Calculated properties

Crystal; Space group; System; Theory; Remark; ΔP_min, lowest principal value of the transition-state elastic dipole tensor less the orientational average of the ground-state one (P > 0 for expansion) [eV]; Intermediate principal component of the activation elastic dipole, saddle point minus orientation-averaged ground state (positive if it expands the crystal) [eV]; Largest eigenvalue of ΔPij = Pij(saddle) − ⟨Pij(ground state)⟩ averaged over orientations (positive for lattice expansion) [eV]
rock-salt ZrN; Fm-3m; Pt migration by the vacancy mechanism, path: the lowest for long-range travel, on Zr's site, paired with a vacancy of Zr; GGA-PBEsol; not checked against measurements; -3.0; 5.0; 15.8
cubic boron nitride (BN); No. 216; germanium interstitial migration, path: the lowest for long-range travel, charge 0; HSE; not checked against measurements; -15.2; -1.4; 13.3
alpha-aluminum oxide; -; vanadium interstitial migration, path: the lowest for long-range travel along one line, charge +2; HSE; "the supercell may bias an open shell's anisotropy; not checked against measurements"; 2.0; 10.1; 23.1
ZrSiO4; I41/amd; N migration by the vacancy mechanism, path: the lowest for long-range travel, on O's site, paired with a vacancy of O, charge -1; GGA-PBEsol; "a rival form or path lies close; not checked against measurements"; 8.5; 8.8; 17.9
cuprite (copper(I) oxide); -; nickel interstitial migration, path: the lowest for long-range travel, charge 0; GGA-PBEsol; "a rival form or path lies close; not checked against measurements"; -2.3; -0.8; 2.9
α-quartz GeO2; P3121; Fe migration by the interstitial mechanism, path: the lowest for long-range travel along one line, charge +3; HSE; "the supercell may bias an open shell's anisotropy; not checked against measurements"; -3.2; 0.0; 5.4
Ni; Fm-3m; Mn migration by the vacancy mechanism, path: the lowest for long-range travel, on Ni's site, paired with a vacancy of Ni; RPBE; "a rival form or path lies close; this method missed its lab check"; -1.2; 0.1; 7.4
wurtzite beryllia; -; zinc interstitial migration, path: the lowest for long-range travel within one plane, charge +2; GGA-PBEsol; not checked against measurements; -0.8; 0.7; 3.8
cubic BAs; F-43m; Ge migration by the interstitial mechanism, path: the lowest for long-range travel, charge 0; HSE; not checked against measurements; -12.1; -6.4; 10.4